Simulation summary

We ran DFT-r2SCAN on tetragonal SrCaCr₂O₈ (I-4m2, #119) (T = 300 K) and found that its lattice contribution to the thermal conductivity is 3.0 W/(m·K), its κL (isotopically pure) is 3.1 W/(m·K), its lattice contribution to the thermal conductivity with 100 nm grains is 2.5 W/(m·K), its lattice thermal diffusivity is 1.5 mm²/s and its heat-capacity-weighted mean anharmonic linewidth relative to frequency (%) is 3.3.

We ran DFT-r2SCAN on cubic Ca₃Ga₂Ge₃O₁₂ (Ia-3d, #230) (T = 600 K) and found that its lattice contribution to the thermal conductivity is 4.1 W/(m·K), its κL (isotopically pure) is 4.1 W/(m·K), its lattice contribution to the thermal conductivity with 100 nm grains is 3.2 W/(m·K), its lattice thermal diffusivity is 1.2 mm²/s, its CV per unit volume is 3.30 MJ/(m³ K) and its heat-capacity-weighted mean anharmonic linewidth relative to frequency (%) is 3.1.

We ran DFT-r2SCAN on moganite-type AlPO₄ (T = 300 K) and found that its lattice thermal conductivity κL in the a direction is 6.5 W/(m·K), its κL,b is 3.0 W/(m·K) and its κ_lat (c axis) is 5.3 W/(m·K).

We ran DFT-r2SCAN on rhombohedral Ba₂LaRuO₆ (R-3, #148) (T = 300 K) and found that its lattice thermal conductivity κL in the a direction is 1.4 W/(m·K), its κL,b is 1.4 W/(m·K) and its κ_lat (c axis) is 1.4 W/(m·K).

We ran DFT-r2SCAN on K2Pd(SO4)2 (P-1) (at 300 K) and found that its lattice contribution to the thermal conductivity is 1.4 W/(m·K), its κL (isotopically pure) is 1.4 W/(m·K), its lattice contribution to the thermal conductivity with 100 nm grains is 1.2 W/(m·K), its lattice thermal diffusivity is 0.81 mm²/s and its heat-capacity-weighted mean anharmonic linewidth relative to frequency (%) is 3.7.

We ran DFT-r2SCAN on hexagonal Sc₂(SeO₃)₃ (P6₃/m, #176) (T = 300 K) and found that its lattice thermal conductivity κL in the a direction is 0.90 W/(m·K), its κL,b is 0.90 W/(m·K) and its κ_lat (c axis) is 3.2 W/(m·K).

We ran DFT-r2SCAN on orthorhombic Cu₂V₂O₇ (Fdd2, #43) (T = 300 K) and found that its lattice contribution to the thermal conductivity is 1.7 W/(m·K), its κL (isotopically pure) is 1.7 W/(m·K), its lattice contribution to the thermal conductivity with 100 nm grains is 1.5 W/(m·K), its lattice thermal diffusivity is 0.70 mm²/s and its heat-capacity-weighted mean anharmonic linewidth relative to frequency (%) is 3.8.

When monoclinic ThB₂O₅ (C2/c, #15) (T = 300 K) is calculated with DFT-r2SCAN, the lattice contribution to the thermal conductivity is 2.8 W/(m·K), the κL (isotopically pure) is 2.8 W/(m·K), the lattice contribution to the thermal conductivity with 100 nm grains is 2.3 W/(m·K), the lattice thermal diffusivity is 1.3 mm²/s and the heat-capacity-weighted mean anharmonic linewidth relative to frequency (%) is 3.3.

When Na3Gd(CO3)3 (Ama2) (at 300 K) is calculated with DFT-r2SCAN, the lattice thermal conductivity κL in the a direction is 1.3 W/(m·K), the κL,b is 1.2 W/(m·K) and the κ_lat (c axis) is 1.1 W/(m·K).

When P2O5 (Fdd2) (at 600 K) is calculated with DFT-r2SCAN, the lattice thermal conductivity κL in the a direction is 3.8 W/(m·K), the κL,b is 2.8 W/(m·K) and the κ_lat (c axis) is 1.8 W/(m·K).

When cubic CoZr₆Cl₁₅ (Im-3m, #229) (T = 600 K) is calculated with DFT-r2SCAN, the lattice contribution to the thermal conductivity is 0.84 W/(m·K), the κL (isotopically pure) is 0.85 W/(m·K), the lattice contribution to the thermal conductivity with 100 nm grains is 0.69 W/(m·K), the lattice thermal diffusivity is 0.51 mm²/s and the heat-capacity-weighted mean anharmonic linewidth relative to frequency (%) is 6.0.

When CsVO3 (Pbcm) (at 300 K) is calculated with DFT-r2SCAN, the lattice contribution to the thermal conductivity is 1.3 W/(m·K), the κL (isotopically pure) is 1.3 W/(m·K), the lattice contribution to the thermal conductivity with 100 nm grains is 1.2 W/(m·K), the lattice thermal diffusivity is 0.77 mm²/s and the heat-capacity-weighted mean anharmonic linewidth relative to frequency (%) is 4.8.